DFT results

With r2SCAN+rVV10, we obtain for bis(ethylcyclopentadienyl)ruthenium adsorbed on a full inhibitor layer of aniline (bound by aniline + OH* → C6H6N* + H2O; 4.6 per nm²) on hydroxyl-covered ($\bar{1}$11) face of monoclinic-phase HfO$_2$ with 2.3 singly coordinated and 2.3 bridging OH species per nm² (cell footprint 1.31 nm²) a shortest H–C distance between the molecule and an inhibitor (H in the molecule, C in the inhibitor) of 2.65 angstrom, a vertical distance of the precursor's Ru above the undisturbed layer's highest heavy atom of 4.3 angstrom and a net Bader charge of the adsorbed molecule of 0.00 e.